We ran RPBE on an interstitial C atom at the 48.9° asymmetric Σ51 grain boundary (1 -4 0)/(-10 -2 7) of bcc Mo (ML-potential energy ranking 2 of 123 (1 = lowest energy), solute loading 0.81 atoms per nm²) (remark: not checked against measurements) and found that its segregation energy relative to the most stable bulk Mo site (negative = bound) is -2.01 eV.